Calculated properties

## BaMg₂MnSe₄ (Cmcm), neutral krypton interstitial, 32-atom simulation cell
DFT (r2SCAN) results
calculated largest Eg near the Fermi energy: 1.659 eV
calculated ε(lowest unoccupied) − ε(highest occupied): 1.659 eV